First-principles data

tetragonal WGeSi (110) (I4mm, no. 107) (film thickness 13.9 Å) was studied in PBE, where its work function equals 4.3 eV.

Within PBEsol, the point defect Tl$_{Sn}$ in a sheet of SnSb$_{2}$Te$_{4}$ (in-plane biaxial strain ε = +1%, substitution fraction 1/4) is found to have a work function of 5.1 eV.

orthorhombic ordered Ta$_{0.25}$Nb$_{0.75}$N (100) (Imm2, no. 44) (film thickness 4.4 Å) was studied in PBEsol, where its work function equals 4.1 eV.

Within PBE, tetragonal Mo$_{2}$Ga$_{5}$ (100) (P4/mbm, no. 127) (film thickness 9.1 Å) is found to have a work function of 4.4 eV.